Calculated properties

At the r²SCAN level, a tin–tungsten defect pair (Sn_Ga–W_In) in IGZO (InGaZnO4) (P2/m) (cation-ordered model, 6-fold O-coordinated In site, mean neighbour distance 2.19 Å, spin moment 1 μB at charge +3 and 2 μB at charge +2) (remark: the same atoms are lower as another defect; the pair isn't bound at some charges; from an extrapolated curve; such values missed their lab check) shows a relaxation energy (charge +2, from the geometry of charge +3) of 0.72 eV and a Huang Rhys factor (charge +2, from the geometry of charge +3) of 19.